Computed values

We ran RPBE//rev-vdW-DF2 on an adlayer of dmap on Ni/Si-terminated NiSi(111) (1.16 nm² cell, dmap: 1-dimethylamino-2-propoxide) (remark: not checked against measurements; may be far too high, as forms that rebuild the surface were set aside) and found that its ΔE_f per adsorbate at θ = 5.2 nm⁻² (ref. CH₄(g), H₂O(g), NH₃(g), H₂(g)) is 7.99 eV.